Formula  Space group  Functional  Remark  Magnetic moment [μB per atom]
tetragonal CaOsSi  P4/nmm  DFT (r2SCAN)  -  0.00
monoclinic LiAgAs₂Te₄  C2/m  r2SCAN+rVV10  -  0.00
hexagonal SrAu₂  P6/mmm  DFT (PBEsol)  -  0.00
BaPbSb  R-3m  r2SCAN+rVV10  -  0.00
MgPd2  Pnma  r2SCAN+rVV10  -  0.00
RbIF2  C2/m  r2SCAN+rVV10  -  0.00
LaRePO  P4/nmm  DFT (r2SCAN)  -  0.00
cubic HfRuTe  F4̄3m  DFT (r2SCAN)  -  0.00
Ca3Cd3H2  P4mm  DFT (r2SCAN)  -  0.00
trigonal Ca₃Cd₂N  P3̄m1  DFT (r2SCAN)  -  0.00
ScI3  R-3  vdW-DF-cx  -  0.00
hexagonal LaOs₃Si₂  P6/mmm  DFT (r2SCAN)  the magnetic order is undecided  0.00